{"formula": "Nb1 O4 Ti1", "sg": "P-4m2", "xc": "GGA-PBE", "DOS near EF (about ±0.2 eV) [states/eV per atom]": 0.654, "spin polarization near the Fermi level [%]": 89.38, "maximum local spin moment [μB]": 0.483}
{"formula": "Cr1 Mo1 N5 Nb3", "sg": "P3m1", "case": "at a pressure of 6 GPa", "xc": "GGA-PBEsol", "DOS near EF (about ±0.2 eV) [states/eV per atom]": 0.436}
{"formula": "Nb1 W7", "sg": "P-4m2", "case": "+1.6% [100] uniaxial strain, lateral dimensions fixed", "xc": "LAK", "remark": "doubtful", "DOS near EF (about ±0.2 eV) [states/eV per atom]": 0.468}
{"formula": "Ag3As", "sg": "P63/mmc", "xc": "GGA-PBE", "DOS near EF (about ±0.2 eV) [states/eV per atom]": 0.210}
{"formula": "Fe6PtGa", "sg": "P4/mmm", "xc": "PBE+rVV10L", "DOS near EF (about ±0.2 eV) [states/eV per atom]": 0.868, "spin polarization near the Fermi level [%]": -44.98, "maximum local spin moment [μB]": 2.580}
{"formula": "Ag2 La1 Na1 Zn2", "sg": "Cm", "case": "uniaxially strained by -1.6% along [010]", "xc": "GGA-PBE", "DOS near EF (about ±0.2 eV) [states/eV per atom]": 0.644, "E_strain [meV/atom]": 1.130, "uniaxial stress (tension positive) [GPa]": -0.847}
{"formula": "rhombohedral Ni3Se2", "sg": "R32", "xc": "revTPSS", "DOS near EF (about ±0.2 eV) [states/eV per atom]": 0.446}
{"formula": "cubic ScN", "case": "-3% (001) biaxial strain, out-of-plane dimension fixed", "xc": "GGA-PBE", "DOS near EF (about ±0.2 eV) [states/eV per atom]": 0.030, "E_strain [meV/atom]": 35.54, "⟨σ∥⟩ (tension positive) [GPa]": -17.99}